Calculated properties

[r²SCAN+rVV10] single-layer In₂S₃ with an α-In₂Se₃-type structure, P1 structure, lowest found in a 2×1 supercell, polar-phase lattice parameters (remark: not checked against measurements; only roughly relaxed, and may have returned to the polar or another known form): energy relative to the polar form = -32.00 meV per 5-atom cell, magnitude of ΔV across it = 0.08 V, geometric thickness (between the outermost planes of atomic centers) = 6.01 Å
[r²SCAN+rVV10] single-layer AlInSe₂Te with the α-In₂Se₃ structure, layer sequence Se–Al–Te–In–Se from the bottom, the polar form is the one with its fourfold metal below, in a form with sixfold metals and the middle anion off-centre, on its own relaxed lattice (remark: not checked against measurements): energy relative to the polar form = -37.83 meV per 5-atom cell
[LDA] α-In₂Se₃-type Al₂SSe₂ monolayer ordered S-Al-Se-Al-Se upward, AbCaB structure with sixfold metals and centred central anion on the polar form's lattice, measured from the polar form whose fourfold metal lies below (remark: not checked against measurements): energy relative to the polar form = 55.10 meV per 5-atom cell
[r²SCAN+rVV10] α-In₂Se₃-type monolayer In₂SSe₂ (Se-In-S-In-Se, bottom to top), AbCaB stacking (octahedral metals, centred middle anion), cell fixed to the polar form (remark: not checked against measurements): energy relative to the polar form = 167.10 meV per 5-atom cell
[r²SCAN+rVV10] α-In₂Se₃-type monolayer In₂SeTe₂ (Te-In-Se-In-Te, bottom to top), in a form with both metals fourfold, on its own relaxed lattice (remark: not checked against measurements): energy relative to the polar form = 102.19 meV per 5-atom cell